When CrPt5 (P4/mmm) is calculated with HISS, the density of states N(E) averaged over approximately EF ± 0.4 eV is 0.505 states/eV per atom, the spin polarisation near the Fermi level is 44.90 % and the largest local magnetic moment (spin contribution) is 3.344 μB.